With LDA (VWN), we obtain for ordered ZnHf0.5Ti0.5N2 (#10) (remark: doubtful) a hole eff. mass (directional harmonic avg.) of 0.345 m0.
Calculations on K2SnZn2Te4 (#12) with PBEsol+U yield a hole eff. mass (directional harmonic avg.) of 0.482 m0.
With r2SCAN, we obtain for SrZnOTe (#186) a hole eff. mass (directional harmonic avg.) of 0.344 m0.
Calculations on Na2V2Br5Cl (Amm2) with r2SCAN (remark: not the ground state; doubtful) yield a hole eff. mass (directional harmonic avg.) of 2.707 m0.
With r2SCAN+rVV10, we obtain for TeAsCl (P63mc) a hole eff. mass (directional harmonic avg.) of 0.806 m0.
With r2SCAN, we obtain for Be5CdTe6 (#157) a hole eff. mass (directional harmonic avg.) of 0.350 m0.
With MVS, we obtain for GdSH (#194) a hole eff. mass (directional harmonic avg.) of 0.198 m0 and a largest atomic spin magnetic moment of 6.756 μB.
Calculations on GaAl4Sb5 (Cm) with PBEsol yield a hole eff. mass (directional harmonic avg.) of 0.148 m0, a shear modulus (VRH average) of 29.44 GPa, a modulus of elasticity (Hill average) of 74.60 GPa, an isotropic Poisson ratio (VRH) of 0.267 and a Vickers hardness (empirical model) of 4.445 GPa.
Calculations on Ba2RuH6 (#225) with PBEsol yield a hole eff. mass (directional harmonic avg.) of 4.728 m0, a shear modulus (VRH average) of 21.15 GPa, a modulus of elasticity (Hill average) of 54.89 GPa, an elastic modulus C11 of 83.54 GPa and an elastic modulus C12 of 25.99 GPa.
Calculations on ScSbCo2O6 (#146) with HISS (remark: not the ground state) yield a hole eff. mass (directional harmonic avg.) of 3.484 m0 and a largest atomic spin magnetic moment of 2.698 μB.
Calculations on Mg4HfSnO8 (#216) with MGGAC (remark: doubtful) yield a hole eff. mass (directional harmonic avg.) of 1.139 m0.
Calculations on ordered Cd0.5Mg0.5S0.5Se0.5 (#6) with PBEsol yield a hole eff. mass (directional harmonic avg.) of 0.423 m0, a shear modulus (VRH average) of 15.88 GPa, a modulus of elasticity (Hill average) of 43.36 GPa, a highest phonon frequency at q = 0 for the cell used in the calculation of 329.9 cm^-1, an isotropic Poisson ratio (VRH) of 0.365 and a longitudinal wave velocity of the polycrystalline aggregate of 4.287 km/s.
Calculations on Rb5LiO6 (#44) with r2SCAN (remark: doubtful) yield a hole eff. mass (directional harmonic avg.) of 4.359 m0.
Calculations on ordered KAuSe0.5S0.5 (#26) with PBEsol yield a hole eff. mass (directional harmonic avg.) of 2.198 m0, a shear modulus (VRH average) of 4.27 GPa, a modulus of elasticity (Hill average) of 11.42 GPa, a highest phonon frequency at q = 0 for the cell used in the calculation of 335.8 cm^-1, a mixing enthalpy with respect to Pnma KAuS and Pnma KAuSe of 1.715 meV/atom and an isotropic Poisson ratio (VRH) of 0.337.
Calculations on BaSrCaF6 (Imm2) with r2SCAN (remark: doubtful) yield a hole eff. mass (directional harmonic avg.) of 4.025 m0.
With TM, we obtain for TlInSeI6 (#82) (remark: doubtful) a hole eff. mass (directional harmonic avg.) of 0.736 m0.